DFT results

r2SCAN ΔSCF predicts that a Ga atom (with a share of the trapped electrons; neighbours O at 1.88 and 1.88 Å; nearest metal Zn at 2.49 Å; 1.68 Å from the defect) at an O vacancy (charge 0; the missing O was bonded to 1 In, 1 Ga and 2 Zn; nearest metals Ga at 1.7 Å, Zn at 1.7 Å, In at 2.6 Å, Zn at 2.8 Å and Ga at 3.7 Å) in amorphous InGaZnO4 quenched at 3 K/ps (remark: not checked against measurements; a learned potential made the glass) has a core-level Ga 2p binding-energy shift (relative to its element's mean in the defect-free film) of 0.03 eV.